Calculated properties

According to PBE, B at the N position (next to 4 Hf and 2 Ti) in HfTiN in Cmmm (on 1 of 8 sublattice sites) has a ΔE_sub of 2.85 eV.
At the LDA level, Ni at the Cu position in CuAl4 in I4/mmm (on 1 of 5 sublattice sites) (remark: doubtful: it includes the strain energy of another functional's geometry) shows a ΔE_sub of -0.90 eV.
According to LDA, Cl substituting for S in 1T-HfS2 in P-3m1 (1 in 18) (remark: doubtful: it includes the strain energy of another functional's geometry) has a ΔE_sub of -0.44 eV.
According to PBEsol, Cd at the Ga position (site 1 of 2) in defect chalcopyrite mercury gallium telluride (on 1 of 10 sublattice sites) has a ΔE_sub of 0.66 eV.
At the TPSS level, S at the N position in Ti2MoCN2 in P-6m2 (on 1 of 8 sublattice sites) (remark: doubtful: it includes the strain energy of another functional's geometry) shows a ΔE_sub of 1.63 eV.
At the r2SCAN+SOC level, La at the Y position in B1 yttrium phosphide (on 1 of 16 sublattice sites) (remark: doubtful: it includes the strain energy of another functional's geometry) shows a ΔE_sub of 0.37 eV.
According to PET-MAD-S 1.6 (machine-learned potential), Ta at the Ti position (site 1 of 2) in WTi3O8 in Cmmm (on 1 of 6 sublattice sites) has a ΔE_sub of 0.99 eV.
According to MACE-MPA-0 (machine-learned potential), substitutional Mn in bcc iron (on 1 of 32 sublattice sites) has a ΔE_sub of 0.31 eV.